DFT results

orthorhombic MnGe₂SSe₂ in Imm2, #44 was studied in HSE06 (remark: doubtful: it includes the strain energy of another functional's geometry), where its energy of formation equals -0.42 eV/atom.